First-principles data

Q: What does HSE12s give for neutral V_N (next to 2 Mo and 4 W) in ordered W0.5Mo1.5N in P-4m2, tetragonal (24-atom cell)?
A: The near-Fermi-level density of states (DOS, window half-width ≈ 0.4 eV) is 0.478 states/eV per atom.